Q: What does rigid-ion Morse (force field) give for CaZnO2 in P4/mmm (remark: doubtful: the cell and its end members may not have kept one structure)?
A: The energy of mixing from CaO and ZnO in the Fm-3m structure is 200.3 meV/atom.